r2SCAN+D3(BJ) gives TiSrSi2O7 (#63) a lowest optical-branch frequency at the BZ center (negative for an imaginary mode) of 74.94 cm-1, a one-third of the trace of the high-frequency dielectric tensor of 3.098 and a static refractive index n(0) averaged over directions of 1.760.
rVV10 gives Ag3Zn (#221) a lowest optical-branch frequency at the BZ center (negative for an imaginary mode) of 93.30 cm-1.